Ag3Co (Pmm2), -3% [100] uniaxial strain
functional: PW91
remark: doubtful
mean Fermi velocity: 2.856 10⁵ m/s

Zn3CdSe4 (P-43m)
functional: GGA-PBEsol
density: 5.441 g/cm³
mean distance to the nearest neighbour: 2.475 Å
lattice constant a: 5.755 Å
mean distance from the Se site to its 4 nearest neighbours: 2.494 Å

Lu (lutetium) (P6_3/mmc), -2.25% [0001] uniaxial strain
functional: PET-OMAD-S (machine-learned potential)
remark: without LO-TO splitting
top optical phonon: 121 cm-1

TaYS4 (P-4m2)
functional: GGA-PBEsol
density: 5.413 g/cm³
mean distance to the nearest neighbour: 2.544 Å
lattice constant a: 4.329 Å
lattice constant c: 6.517 Å
mean distance from the S site to its first shell of neighbours: 2.830 Å

Ga6GdNa (P4/mmm), -4.5% (110) biaxial strain
functional: GGA-PBE
volume: 19 Å³/atom

SnSiGe2 (P-4m2), +2% (001) biaxial strain
functional: RPBE
energy relative to the unstrained cell: 6.336 meV/atom
mean in-plane stress, positive in tension: 1.855 GPa

zinc-blende SiGe (F-43m)
functional: PET-MAD-S 1.6 (machine-learned potential)
transverse speed of sound in a polycrystal: 3.485 km/s
elastic Debye temperature: 414.7 K

SnZnCl6 (R-3)
functional: WC
calculated band gap: 1.7 eV

ZnNaHF2 (Pmmm), pressure: 5 GPa
functional: GGA-PBE
lattice constant a: 3.184 Å
lattice constant b: 2.935 Å
lattice constant c: 5.735 Å
density: 3.947 g/cm³
mean distance to the nearest neighbour: 2.007 Å
mean distance from the F site to its 2 nearest neighbours: 2.171 Å

BaSr2V2O6 (C2/m)
functional: r²SCAN
largest spin moment on one atom: 1.710 μB

Fe7Ru (P-6m2), at 16 GPa
functional: r²SCAN
calculated band gap: 0.0 eV

In6MoO12 (R-3)
functional: GGA-PBEsol
volume: 12 Å³/atom

VPtMgO4 (Imma)
functional: PBE+U
energy of formation: -1.9 eV/atom

Ag3Cu3Ni2 (P-6m2)
functional: PET-OMat-S (machine-learned potential)
energy of formation: 0.3 eV/atom

Ru4NbMoTi2 (Pmmm), -2.4% (100) biaxial strain
functional: r²SCAN
density of states within about 0.2 eV of the Fermi level: 0.735 states/eV per atom
energy relative to the unstrained cell: 23.28 meV/atom
mean in-plane stress, positive in tension: -10.30 GPa

Sn2GePb5 (Pmm2), +3% biaxial strain in the (001) plane, other dimensions held
functional: MACE-MPA-0 (machine-learned potential)
energy relative to the unstrained cell: 11.66 meV/atom
mean in-plane stress, positive in tension: 1.529 GPa